DFT results

Compound	Symmetry	Case	Theory	Result
AuSiY(001) surface	No. 62	15.4 Å slab	DFT-r2SCAN	density of states within about 0.2 eV of the Fermi level 0.500 states/eV per atom
Cl4K2Ni(001) surface	No. 139	15.0 Å slab	DFT-r2SCAN	magnetic moment 0.29 μB per atom